{"compound": "WCr", "space_group": "P4/nmm, tetragonal", "method": "HSE12s", "average DOS within approximately ±0.2 eV of the Fermi level [states/eV per atom]": 0.223, "average vF [10⁵ m/s]": 4.232}